Calculated properties

[RPBE//r2SCAN+rVV10] Mo(110) slab, initially bare, with H surface coverage of 21.5 atoms per square nanometre, 0.84 nm² cell (remark: r2SCAN+rVV10 missed its lab check on level shifts): φ = 4.75 eV, Φ(modified) − Φ(unmodified) = 0.37 eV
[HSE06 on r2SCAN geometries] amorphous form of InGaZnO4, interstitial H (charge 0; with a neutral H atom or a hole on O) (remark: not checked against measurements; a learned potential made the glass; such forms are almost never the stable ones; some sites aren't minima in HSE06; most sites ionize in HSE06): second-moment width √M_2 of the whole EPR spectrum from In, Ga and H hyperfine couplings (mean value for 17 sites) = 21.0 mT, standard deviation σ of the entire electron paramagnetic resonance spectrum due to indium, gallium and hydrogen hyperfine splittings, smallest of 17 sites = 11.4 mT, σ of the entire EPR pattern (In, Ga and H hfs), max of 17 sites = 32.9 mT, SD (1σ) of the rms width of the whole EPR hyperfine pattern (In, Ga and H nuclei, 17 sites) = 4.7 mT
[r2SCAN+rVV10] amorphous SiO2 surface bearing 4.1 OH groups per nm², reaction O-H* + O-Hf(C5H5)(NMe2)2* → (O)2Hf(C5H5)(NMe2)* + HNMe2 (later ligand exchange; following O-H* + HfCp(NMe2)3 → O-Hf(C5H5)(NMe2)2* + HNMe2; the grafted Hf is bonded to one O of the surface), 1.45 nm² cell (remark: this method missed its lab check on barriers; one patch of a glass that a learned potential made): energy barrier = 0.34 eV, backward barrier from the adsorbed products = 0.85 eV, overall energy barrier including desorption (largest rise from any state to a later one) = 0.60 eV
[r²SCAN] Al at the Σ17 (410)[001] symmetric tilt grain boundary in fcc Cu, one solute atom per 0.79 nm² (remark: only its sign was checked against measurements): Δ(2γ_int) per solute atom in the Rice-Wang model, solute at its most stable site on either fracture surface (negative = embrittling) = 0.08 eV, change in work of separation per unit area (solute at its most stable site on either fracture surface) = 0.02 J m⁻²
[r2SCAN+rVV10] Ca and Zr co-doped wurtzite AlN (16.7% and 16.7% of cation sites, respectively), (0001) film at +2% biaxial strain, one quasi-random Al32Ca8Zr8N48 cell, single domain: clamped-ion piezoelectric constant e33 = -0.42 C/m2, internal-relaxation part of the piezoelectric stress coefficient e33 = 2.69 C/m2, clamped-ion elastic stiffness C33 = 344 GPa
[rev-vdW-DF2] B substituting for one Ti atom 1.0 Å beneath the Si-terminated (021) surface of C49-TiSi2, axes a < c < b, B relaxes off the site (remark: the real surface would probably be partly covered by its own adatoms; a host atom moved far off its site; metastable, as a structure with a displaced host atom lies lower): perpendicular height of boron measured from the outermost atoms of the clean surface = -1.12 Å, deviation of the boron atom from the regular lattice position = 0.98 Å, distance between B and the closest Si atom = 2.03 Å, net charge on boron (Bader partitioning) = -1.60 e, max. host atom displacement = 1.23 Å
[r2SCAN with half a core hole] a-InGaZnO (In:Ga:Zn = 3:1:2), hydroxyl's O at interstitial H (charge +1) (remark: such values missed their lab check; a learned potential made the glass; some sites include a lasting rearrangement of the glass): site-averaged O K-edge onset shift ΔE_onset (16 sites, relative to the same atom in the defect-free cell) = 2.10 eV, shift of the O K-edge absorption threshold with respect to the same atom in the absence of the defect, minimum across 16 sites = 1.00 eV, defect-induced shift of the O K-edge XAS onset for the same atom (highest of 16 sites) = 2.52 eV, 1σ width of the distribution of O K-edge absorption onset shifts over 16 sites = 0.40 eV, average defect-induced shift in the oxygen K-edge absorption onset over the 6 sites with 2 In and 1 Zn bonded neighbours, each referenced to the same atom without the defect = 2.09 eV, shift of the onset of the O K-edge absorption (relative to the same atom without the defect, mean over the 3 sites where it's bonded to 3 In) = 2.39 eV
[a collision-limit estimate on r2SCAN-D4//PBE0-D3(BJ) with Lindemann falloff] the gas-phase reaction RhCl(CO)2 → RhCl(CO) + CO (remark: not checked against measurements; spin-orbit coupling is treated only roughly; the products need a change of spin): upper-limit log10 k (k in s⁻¹) at 300 °C with 100 Pa of N2 as bath gas = -4.7
[scalar-relativistic PBE0] pair of neutral Br and Mo atoms in vacuum, lowest electronic state found, relative to the separate atoms (remark: not checked against measurements): interatomic potential energy U(r) at r = 1.3 Å = 50.05 eV, interatomic potential energy U(r) at r = 1.4 Å = 32.15 eV, interatomic potential energy U(r) at r = 1.5 Å = 20.31 eV, interatomic potential energy U(r) at r = 1.6 Å = 12.23 eV, interatomic potential energy U(r) at r = 1.8 Å = 2.894 eV, interatomic potential energy U(r) at r = 2 Å = -1.250 eV
[harmonic transition-state theory on optB88-vdW//rev-vdW-DF2] reaction Ti(N(CH3)2)2Cl* + AlH(CH3)2Cl* → Ti(N(CH3)2)2(CH3)Cl* + AlH(CH3)Cl* on Al-terminated γ-TiAl(110) (remark: the same calculation in rev-vdW-DF2 missed its lab check on barriers; a bond is so stretched that an adsorbate may be little more than its pieces; a lower path, on which other bonds change too, may exist; the barrier may be far too high, as the path may not begin at the reactant's lowest pose): log10 of the forward rate constant in s⁻¹ at 200 °C, per site at unit coverages = -2.6, log10 of the forward rate constant in s⁻¹ at 300 °C, per site at unit coverages = 0.0, log10 of the forward rate constant in s⁻¹ at 400 °C, per site at unit coverages = 1.8
[PBEsol on r2SCAN+rVV10 geometries] a shorted capacitor of wurtzite AlN (0001) between O-ended IrO2(101) electrodes, 8 cation planes thick, rutile IrO2 strained to fit the film, single domain, polarized from bottom to top, with one N moved from the film's outermost layer into the electrode at the bottom interface, one per 50 Å², neutral cell (remark: not checked against measurements; an electrode reconstructed; the vacancy moved or changed its form; the defect is spread over several sites): total-energy change for uptake of that nitrogen atom by the electrode = -1.01 eV
[r²SCAN] a-InGaZnO (In:Ga:Zn = 3:1:1), Zn atom (bonded to 4 O; 3.71 Å from the defect) at an O vacancy holding two H (charge +2; as one H on metal and a hydroxyl; the missing O was bonded to 3 In and 1 Ga; nearest metals Ga at 1.7 Å, In at 2.3 Å, In at 2.6 Å, In at 2.9 Å and In at 3.3 Å) (remark: not checked against measurements; a learned potential made the glass; without the cell's charged background, about 0.2 eV higher per unit of positive charge; with the core hole its sign may differ): initial-state contribution to the Zn 1s binding energy shift from the average over Zn atoms in the defect-free film = 0.44 eV, initial-state zinc 1s core-electron binding energy minus that of the same atom without the defect = 0.56 eV
[r2SCAN on r2SCAN+rVV10 geometries] Ru(0001)-(2×2) with 0.25 ML of O in hcp sites, C atom (bonded to H and 2 N; C-N 1.34 Å) of intact adsorbed 1,2,4-triazole, coverage 0.99 per nm²: C Bader charge (ground state) = 1.06 e, Bader charge on C in the core-hole state, including the charge of the hole = -0.23 e, number of electrons gained by the adsorbate on core-hole formation from Bader analysis, which overestimates the charge transfer = 0.64
[transition-state theory with Eckart tunneling on PW6B95-D3(BJ)//ωB97X-D3(BJ)] gas-phase reaction Ga(CH3)3 + HI → Ga(CH3)2I + CH4 (remark: the same calculation in ωB97M-V missed its lab check on rates): log₁₀ of the rate coefficient in cm³ molecule⁻¹ s⁻¹ at 100 °C in the high-pressure limit = -15.4, log₁₀ of the rate coefficient in cm³ molecule⁻¹ s⁻¹ at 200 °C in the high-pressure limit = -14.9, log₁₀ of the rate coefficient in cm³ molecule⁻¹ s⁻¹ at 300 °C in the high-pressure limit = -14.5, log₁₀ of the rate coefficient in cm³ molecule⁻¹ s⁻¹ at 400 °C in the high-pressure limit = -14.2
[r2SCAN ΔSCF on r2SCAN+rVV10 geometries] clean Si(100)-p(2×2) surface with asymmetric dimers, C atom (bonded to H and 2 C; one of 2 alike) of intact adsorbed Pt(MeCp)Me3, coverage 0.85 per nm² (remark: not checked against measurements; partly dissociated, with a bond stretched by over 18%; at best metastable, as a reacted form is lower; less sure, as electrons probably drifted into a level that the hole pulls down): core-level C 1s binding-energy shift (relative to C bonded to H, 2 C and Pt in gaseous Pt(MeCp)Me3, 1.42, 1.43 and 2.33 Å from its heavy neighbours) = -1.05 eV, final-state (screening) part of the C 1s shift (relative to C bonded to H, 2 C and Pt in gaseous Pt(MeCp)Me3, 1.42, 1.43 and 2.33 Å from its heavy neighbours) = -1.65 eV
[r2SCAN with half a core hole] amorphous indium gallium oxide with an atomic In:Ga ratio of 1:1, O atom (neighbours Ga at 1.82 Å (which has 4 O), Ga at 1.90 Å (4 O), In at 2.25 Å (5 O), In at 2.56 Å (7 O); 2.57 Å from the defect) at an O vacancy (charge +2; the missing O was bonded to 2 In and 1 Ga; nearest metals Ga at 2.5 Å, In at 2.5 Å, In at 2.6 Å, Ga at 2.7 Å and In at 3.4 Å) (remark: such values missed their lab check; a learned potential made the glass): O K-edge absorption onset shift relative to the same atom without the defect = -0.04 eV, E_centroid(with defect) − E_centroid(without defect) for the same atom's O K-edge absorption = -0.18 eV
[HSE] orthorhombic Pca2₁ HfO2 with Zr on 50% of cation sites, the dopants ordered in consecutive neighbouring cation planes perpendicular to the polar phase's b axis, stress-free, Hf16Zr16O64 cell, single domain, axis 1 the long one and 3 along the polarization as counted from fluorite (remark: not checked against measurements): piezo coefficient d33 = -1.7 pm/V, piezo coefficient d31 = -4.0 pm/V, piezo coefficient d32 = -1.9 pm/V, piezo coefficient d15 = -3.5 pm/V, piezo coefficient d24 = 6.2 pm/V, effective thin-film piezoelectric constant d33,f, clamped in plane, along c = -3.32 pm/V
[LDA] wurtzite GaN with Sc on 16.7% of the cation sites, with the dopants confined to every second basal plane, stress-free, Ga40Sc8N48 cell, single domain (remark: the same calculation in r2SCAN+rVV10 missed its lab check): piezo coefficient d33 = 5.1 pm/V, piezo coefficient d31 = -2.3 pm/V, piezo coefficient d15 = -4.0 pm/V, effective thin-film piezoelectric constant d33,f, clamped in plane, along c = 3.41 pm/V
[r2SCAN with HSE06 band edges + a polaron self-interaction correction] rutile TiO2 (P4_2/mnm), Br substituting for O (BrO) (remark: such peaks were too low in GaN; this method missed its lab check on levels): vertical emission energy for radiative hole capture by the 0 state = 2.59 eV
[r²SCAN] ZrCuSi (Pnma), r2SCAN structure, axes b < a < c: ρλ along the a axis at constant λ = 13.9 ×10⁻¹⁶ Ω m², ρλ along the b axis at constant λ = 24.0 ×10⁻¹⁶ Ω m², resistivity–mean free path product for transport along c, constant-λ approximation = 24.5 ×10⁻¹⁶ Ω m², ρλ (constant λ, from direction-averaged σ) = 19.4 ×10⁻¹⁶ Ω m²
[r2SCAN+rVV10//rev-vdW-DF2] cyclo[CH(SiI3)CHCHCHCH] ring adsorbed on Si-terminated IrSi(011) (b < a < c setting) (remark: the same calculation in rev-vdW-DF2 missed its lab check on binding energies): harmonic ΔG_ads at 200 °C, 10 Pa = -0.72 eV, harmonic ΔG_ads at 300 °C, 10 Pa = -0.39 eV, harmonic ΔG_ads at 400 °C, 10 Pa = -0.06 eV
[transition-state theory on optB88-vdW//r2SCAN+rVV10] TiN(111):F (one F in each N site of the next layer to grow), reaction F* + H2 → H* + HF, 0.93 nm² cell, gas at 10 Pa (remark: r2SCAN+rVV10 missed its lab check on barriers): log10 of the net rate per site in s⁻¹ at 150 °C, for this reaction in the absence of competing ones = -20.4, log10 of the net rate per site in s⁻¹ at 250 °C, for this reaction in the absence of competing ones = -16.0, log10 of the net rate per site in s⁻¹ at 350 °C, for this reaction in the absence of competing ones = -13.0, log10 of the net rate per site in s⁻¹ at 450 °C, for this reaction in the absence of competing ones = -10.9
[r2SCAN+rVV10//rev-vdW-DF2] decomposition of adsorbed CH3C to adsorbed CH3 and adsorbed atomic carbon on Si-terminated NbSi2(10-12) (remark: not checked against measurements): ΔE_rxn (species adsorbed separately) = 0.33 eV
[r2SCAN+rVV10] W(110) (clean surface), reaction MoOF4 → MoF4* + O* at a full inhibitor layer of aniline (bound by aniline → C6H6N* + ½ H2; 2.0 per nm²), 1.48 nm² cell: Bader charge of the reacting Mo atom at the transition state = 1.74 e, Bader charge of the reacting O atom at the transition state = -1.15 e
[r2SCAN+rVV10//rev-vdW-DF2] the reaction SiClF3* → SiF3* + Cl* on Ru/Si-terminated CsCl-type RuSi(110) (remark: not checked against measurements): ΔE_rxn (species adsorbed separately) = -0.68 eV
[HSE06 (relaxed in HSE06)] oxygen vacancy in amorphous In–Ga–Zn–O (In:Ga:Zn = 5:1:6), 162-atom sample no. 2, Fermi level at the conduction band minimum, against ½O2 (remark: a learned potential made the glass; not checked against measurements; corrected for the glass's own relaxation): formation energy at the most stable site in charge state +2 = 1.55 eV
[CCSD(T)//PBE0-D3(BJ)] the gas-phase reaction EtCpH → EtCp + H, EtCpH: 1-ethylcyclopentadiene (remark: not checked against measurements): molar reaction enthalpy at 298 K = 340.7 kJ mol⁻¹
[rev-vdW-DF2] cyclo[CCH(O)CHCH2CHCH]* + O* → cyclo[CCH(O)CHCHCHCH]* + OH* on Ir(211): C-H separation at the saddle point for the dissociating bond = 1.44 Å, H···O distance in the TS geometry (bond making) = 1.18 Å, rigid-slab imaginary frequency at the first-order saddle point, given as a positive number = 1493 cm-1, net Bader charge of the adsorbate at the transition state = -1.28 e, ZPE correction to E_a,fwd = -0.16 eV
[HSE06 ΔSCF on r2SCAN geometries] a-InGaZnO (In:Ga:Zn = 5:1:3), In atom (with a share of the trapped electrons; neighbours O at 2.17, 2.21 and 2.30 Å; nearest metal In at 2.94 Å; 1.35 Å from the defect) at an O vacancy (charge 0; the missing O was bonded to 2 In and 1 Zn; nearest metals In at 1.4 Å, In at 2.1 Å, Zn at 2.2 Å, In at 3.2 Å and Zn at 3.3 Å) (remark: not checked against measurements; a learned potential made the glass): XPS chemical shift ΔE_b of the In 3d level relative to its mean in the defect-free film = 0.13 eV
[r²SCAN] wurtzite Ga0.75Sc0.25N with compensating vacancies on 4.17% of the cation sites and compensating vacancies on 4.17% of the N sites, stress-free, one quasi-random Ga34Sc12N46 cell, single domain (remark: the same calculation in r2SCAN+rVV10 missed its lab check): piezo coefficient d33 = 5.7 pm/V, piezo coefficient d31 = -3.7 pm/V, piezo coefficient d15 = -7.4 pm/V, effective thin-film piezoelectric constant d33,f, clamped in plane, along c = 3.16 pm/V
[r²SCAN] C (Fd-3m), in uniaxial strain normal to (111), lateral lattice held: stored elastic energy at 1.2% elongation = 3.0 meV per atom, stored elastic energy at 3% elongation = 18.1 meV per atom, stored elastic energy at 6% elongation = 67.4 meV per atom, stored elastic energy at 9% elongation = 139.7 meV per atom, stored elastic energy at 12% elongation = 226.1 meV per atom, stored elastic energy at 12.8% elongation = 250.6 meV per atom
[PBE0-D3(BJ)] gas-phase reaction AlMe2(OtBu) → AlMe(OtBu) + Me: d_reactant(Al-C), leaving ligand = 1.953 Å, Σ(Wiberg-Mayer bond orders) to the leaving ligand = 0.80, relaxed force constant of the breaking bond = 229 N/m, q_Bader(LG), reactant (LG = leaving group) = -0.76 e, electronic bond dissociation energy without fragment relaxation = 384 kJ mol⁻¹